Computed values

formula, space group, theory, heat of formation [eV/atom]
CrMgRbCl6, P312, PET-OMat-S (machine-learned potential), -1.8
Al2Ga2SSe5, Cm, PET-MAD-S 1.6+D3(BJ) (machine-learned potential), -0.8
La2Pt4InSn3, P-4m2, r²SCAN, -1.0
ZnPd2Co, P4mm, PBEsol, -0.1